First-principles data

bare NiAl(110), F atom (bonded to Mo, and to Al of the surface; F-Mo 2.08 Å, F-surface Al 1.82 Å; one of 2 alike) of intact adsorbed MoF6, coverage 1.08 per nm²; RPBE ΔSCF on r2SCAN+rVV10 geometries (remark: not checked against measurements; partly dissociated, with a bond stretched by over 18%); F 1s BE shift (after adding the work function of the surface without adsorbates, reference: F attached to Mo in MoF6 vapor) -3.42 eV
monoclinic hafnium(IV) oxide, tin substituting for hafnium next to interstitial fluorine, charge -3, atom: F with 3 Hf at 2.19 to 2.73 Å, 8 O at 2.33 to 2.82 Å and 1 Sn at 2.52 Å, part of the defect; r2SCAN ΔSCF (remark: such values missed their lab check, which had only other elements); ΔEB(F 1s) relative to F_O (q = +1) -2.56 eV; initial-state contribution to the F 1s core-level shift relative to substitutional F on the O site in charge state +1 -2.27 eV; final-state contribution to the F 1s core-level shift relative to F on the O site in charge state +1 -0.29 eV
Mo(110) (clean surface), F atom (bonded to 3 Mo of the surface; one of 2 alike) of reacted MoF6 (split into F4Mo (on Mo) and 2 × F (on Mo)), coverage = 0.89/nm2; PBEsol ΔSCF on r2SCAN+rVV10 geometries (remark: not checked against measurements; other products may be lower); F 1s BE shift (after adding the work function of the surface without adsorbates, reference: F attached to Mo in MoF6 vapor) -3.63 eV
am-Al2O3 with a surface F concentration of 7.2 at./nm², F atom (bonded to C, and to Al of the surface) of intact adsorbed CHF3, coverage = 0.90/nm2; r2SCAN ΔSCF on r2SCAN+rVV10 geometries (remark: not checked against measurements; one small patch, and a learned potential made the glass; the surface is metastable, as it has a lower form); F 1s CLS vs. C-bonded F in gas-phase CHF3 0.37 eV; initial-state contribution to the F 1s core-level shift relative to F bonded to C in gas-phase CHF3 1.95 eV; final-state contribution to the F 1s core-level shift relative to F bonded to C in gas-phase CHF3 -1.58 eV
4H-carborundum (P6_3mc), fluorine substituting for carbon next to phosphorus substituting for carbon, 4H polytype, charge +2, on the C site with 4 Si at 1.89 Å, atom: F with 2 Si at 1.80 to 1.82 Å, part of the defect; PBEsol ΔSCF on r2SCAN geometries (remark: such values missed their lab check, which had only other elements); ΔEB(F 1s) relative to F_C (q = +1) 0.39 eV
dried non-crystalline SiO2 with strained, surface-exposed Si and free OH at an areal density of 1.4 nm⁻², F atom (in F5W; bonded to W; one of 5 alike) of reacted WF6 (split into F5W (on O) and F (on Si)), coverage = 0.69/nm2; HSE06 ΔSCF on r2SCAN+rVV10 geometries (remark: not checked against measurements; one small patch, and a learned potential made the glass; the surface is metastable, as it has a lower form; other products may be lower; less sure, as electrons probably drifted into a level that the hole pulls down); F 1s CLS vs. W-bonded F in gas-phase WF6 -1.36 eV
anatase titanium(IV) oxide, fluorine substituting for oxygen next to nitrogen substituting for oxygen, charge 0, atom: F with 3 Ti at 2.03 to 2.23 Å, 1 O at 2.47 Å and 1 N at 2.53 Å, part of the defect; HSE06 ΔSCF on r2SCAN geometries (remark: such values missed their lab check, which had only other elements); ΔEB(F 1s) relative to F_O (q = +1) -0.25 eV
bare Ru(0001), F atom (bonded to 3 Ru of the surface) of the adsorbed product of the step WF6 → WF5* + F*, coverage 0.99 per nm²; PBEsol ΔSCF on r2SCAN+rVV10 geometries (remark: not checked against measurements; the product may have lower forms); F 1s BE shift (after adding the work function of the surface without adsorbates, reference: F attached to W in WF6 vapor) -4.89 eV
bare AlN(10-10), F atom (bonded to Al of the surface; F-surface Al 1.69 Å; one of 2 alike) of reacted SF6 (split into F3S (on N) and 3 × F (on Al)), coverage 1.08 per nm²; PBEsol ΔSCF on r2SCAN+rVV10 geometries (remark: not checked against measurements; other products may be lower); F 1s CLS vs. S-bonded F in gas-phase SF6 -5.03 eV
bixbyite scandium sesquioxide, fluorine substituting for oxygen next to interstitial hydrogen, charge 0, atom: F with 4 Sc at 2.16 to 2.47 Å and 5 O at 2.68 to 2.76 Å, part of the defect; HSE06 ΔSCF on r2SCAN geometries (remark: such values missed their lab check, which had only other elements); ΔEB(F 1s) relative to F_O (q = +1) -0.53 eV
monoclinic zirconium(IV) oxide (P2_1/c), fluorine substituting for oxygen next to silicon substituting for zirconium, charge +1, on the O site with 3 Zr at 2.05 to 2.16 Å, atom: F with 2 Zr at 2.15 to 2.24 Å, 3 O at 2.57 to 2.75 Å and 1 Si at 2.59 Å, part of the defect; r2SCAN ΔSCF (remark: such values missed their lab check, which had only other elements); ΔEB(F 1s) relative to F_O (q = +1) -1.08 eV; initial-state contribution to the F 1s core-level shift relative to substitutional F on the O site in charge state +1 -0.94 eV; final-state contribution to the F 1s core-level shift relative to F on the O site in charge state +1 -0.14 eV
ordered Hf0.5Zr0.5O2 (Pc), carbon substituting for oxygen next to fluorine substituting for oxygen, polar orthorhombic phase, Hf and Zr in alternate (001) planes, charge +1, on the O site with 2 Zr at 2.04 to 2.16 Å and 1 Hf at 2.13 Å and the O site with 2 Hf at 2.04 to 2.13 Å and 1 Zr at 2.17 Å, atom: F with 2 Hf at 2.14 to 2.21 Å, 1 Zr at 2.46 Å and 4 O at 2.53 to 2.75 Å, part of the defect; HSE06 ΔSCF on r2SCAN geometries (remark: such values missed their lab check, which had only other elements); ΔEB(F 1s) relative to F_O (q = +1) -0.32 eV
bare W(110), F atom (in F3Si; bonded to Si, and to W of the surface; one of 2 alike) of reacted SiF4 (split into F3Si (on W) and F (on W)), coverage 0.88 per nm²; r2SCAN ΔSCF on r2SCAN+rVV10 geometries (remark: not checked against measurements; other products may be lower); F 1s BE shift (after adding the work function of the surface without adsorbates, reference: F attached to Si in SiF4 vapor) -3.85 eV; initial-state contribution to the F 1s core-level shift relative to F bonded to Si in gas-phase SiF4, with the work function of the adsorbate-free surface added -0.17 eV; final-state relaxation contribution to the F 1s chemical shift from fluorine bonded to silicon in the free SiF4 molecule, vacuum-referenced by adding the adsorbate-free surface's work function -3.68 eV
(2×2) phase of fcc-site O on Ir(111) at 1/4 ML coverage, F atom (bonded to Ir of the surface; accepting an H bond from O) of reacted HF (split into F (on Ir) and H (on O)), coverage = 0.98/nm2; r2SCAN ΔSCF on r2SCAN+rVV10 geometries (remark: not checked against measurements; other products may be lower); F 1s BE shift (after adding the work function of the surface without adsorbates, reference: F attached to H in HF vapor) -6.18 eV; initial-state contribution to the F 1s core-level shift relative to F bonded to H in gas-phase HF, with the work function of the adsorbate-free surface added -0.61 eV; final-state relaxation contribution to the F 1s chemical shift from fluorine bonded to hydrogen in the free HF molecule, vacuum-referenced by adding the adsorbate-free surface's work function -5.57 eV
Cu(111) (clean surface), F atom (bonded to C; F-C 1.35 Å; one of 2 alike) of intact adsorbed hexafluorobutadiene, coverage = 1.14/nm2; r2SCAN ΔSCF on r2SCAN+rVV10 geometries (remark: not checked against measurements); F 1s CLS w.r.t. C-bound F in C4F6(g) (heavy-neighbour distance 1.35 Å, adsorbate-free surface WF added) -2.22 eV; initial-state part of the F 1s shift (relative to F bonded to C in gaseous C4F6, 1.35 Å from its heavy neighbour, after adding the adsorbate-free surface's work function) 0.42 eV; final-state (screening) part of the F 1s shift (relative to F bonded to C in gaseous C4F6, 1.35 Å from its heavy neighbour, after adding the adsorbate-free surface's work function) -2.64 eV
wurtzite gallium mononitride, aluminum substituting for gallium next to fluorine substituting for nitrogen, charge +2, atom: F with 1 Al at 1.88 Å and 3 Ga at 2.31 to 2.41 Å, part of the defect; r2SCAN ΔSCF (remark: such values missed their lab check, which had only other elements); ΔEB(F 1s) relative to F_N (q = +2) 0.45 eV; initial-state contribution to the F 1s core-level shift relative to substitutional F on the N site in charge state +2 0.12 eV; final-state contribution to the F 1s core-level shift relative to F on the N site in charge state +2 0.33 eV
clean CoSi2(111) surface with Si–Co–Si trilayer termination, F atom (in CF; bonded to C) of reacted CF2 (split into CF (on Co and Si) and F (on Si)), coverage = 0.91/nm2; r2SCAN ΔSCF on r2SCAN+rVV10 geometries (remark: not checked against measurements; other products may be lower); F 1s BE shift (after adding the work function of the surface without adsorbates, reference: F attached to C in CF2 vapor) -5.51 eV; initial-state contribution to the F 1s core-level shift relative to F bonded to C in gas-phase CF2, with the work function of the adsorbate-free surface added -1.51 eV; final-state relaxation contribution to the F 1s chemical shift from fluorine bonded to carbon in the free CF2 molecule, vacuum-referenced by adding the adsorbate-free surface's work function -4.00 eV
Si2N2O (Cmc21), F on O's site next to a vacancy of O, charge -1, atom: F with 1 Si at 1.77 Å, part of the defect; PBEsol ΔSCF on r2SCAN geometries (remark: such values missed their lab check, which had only other elements); ΔEB(F 1s) relative to F_O (q = +1) -5.61 eV
bare Rh(111), F atom (bonded to Rh of the surface; one of 2 alike) of reacted SF6 (split into F3S (on Rh) and 3 × F (on Rh)), coverage 1.01 per nm²; PBEsol ΔSCF on r2SCAN+rVV10 geometries (remark: not checked against measurements; other products may be lower); F 1s BE shift (after adding the work function of the surface without adsorbates, reference: F attached to S in SF6 vapor) -6.59 eV
indium gallium zinc oxide (P2/m), interstitial fluorine next to interstitial fluorine, Ga and Zn ordered in rows, charge 0, on the O site with 2 Ga at 1.89 to 1.90 Å and 2 Zn at 1.99 to 2.34 Å, atom: F with 1 Ga at 1.90 Å, 2 Zn at 1.93 to 2.38 Å and 1 F at 2.42 Å, part of the defect; HSE06 ΔSCF on r2SCAN geometries (remark: such values missed their lab check, which had only other elements); ΔEB(F 1s) relative to F_O (q = +1) -1.10 eV
Si(110) surface with each outermost Si atom capped by one H atom, F atom (bonded to Si of the surface; one of 2 alike) of reacted F2 (split into 2 × F (on Si)), coverage = 0.80/nm2; r2SCAN ΔSCF on r2SCAN+rVV10 geometries (remark: not checked against measurements; other products may be lower); F 1s core-electron binding energy shift (ΔCEBE) relative to F bound to F in an isolated F2 molecule -6.16 eV; initial-state contribution to the F 1s core-level shift relative to F bonded to F in gas-phase F2 -3.33 eV; final-state part of ΔBE(F 1s) vs. F bonded to F in F2(g) -2.83 eV
clean (001)-oriented C54 TiSi2 surface, F atom (bonded to W, and to Ti of the surface; F-W 2.15 Å, F-surface Ti 1.94 Å) of intact adsorbed WF6, coverage = 0.64/nm2; PBEsol ΔSCF on r2SCAN+rVV10 geometries (remark: not checked against measurements; the thin slab distorts; the surface is metastable, as it has a lower form; at best metastable, as a reacted form is lower); F 1s BE shift (after adding the work function of the surface without adsorbates, reference: F attached to W in WF6 vapor) -4.85 eV
pristine TiN(100), F atom (in C5H2F5O2; bonded to C; one of 4 alike) of reacted hexafluoroacetylacetone (enol) (split into C5H2F5O2 (on Ti) and F (on Ti)), coverage = 0.86/nm2; RPBE ΔSCF on r2SCAN+rVV10 geometries (remark: not checked against measurements; other products may be lower); core-level F 1s binding-energy shift (relative to F bonded to C in gaseous Hhfac, 1.32 Å from its heavy neighbour, after adding the adsorbate-free surface's work function) -2.74 eV
Co(0001) (clean surface), F atom (bonded to 3 Co of the surface; one of 2 alike) of reacted XeF2 (split into Xe (with no bond to the surface) and 2 × F (on Co)), coverage = 1.19/nm2; r2SCAN ΔSCF on r2SCAN+rVV10 geometries (remark: not checked against measurements; other products may be lower); F 1s BE shift (after adding the work function of the surface without adsorbates, reference: F attached to Xe in XeF2 vapor) -2.55 eV; initial-state contribution to the F 1s core-level shift relative to F bonded to Xe in gas-phase XeF2, with the work function of the adsorbate-free surface added 0.31 eV; final-state relaxation contribution to the F 1s chemical shift from fluorine bonded to xenon in the free XeF2 molecule, vacuum-referenced by adding the adsorbate-free surface's work function -2.86 eV